| crystal | symmetry | system | theory | V/N [Å³ per atom] |
|---|---|---|---|---|
| Ti5HfC4 | P3m1 | at 12 gigapascals | r2SCAN+SOC | 11.9 |
| HgBa5 | C2/m | - | r2SCAN+D3(BJ) | 53.3 |